First-principles data

InGaZnO₄ (amorphous, quench rate = 3 K/ps), O atom (bonded to 1 In and 2 Ga; 3.39 Å from the defect) at an O vacancy (charge 0; the missing O was bonded to 1 In, 1 Ga and 2 Zn; nearest metals Ga at 1.7 Å, Zn at 1.7 Å, In at 2.6 Å, Zn at 2.8 Å and Ga at 3.7 Å) / LAK on r2SCAN geometries (remark: such values missed their lab check; a learned potential made the glass) / ¹⁷O quadrupolar coupling constant C_Q 4.90 MHz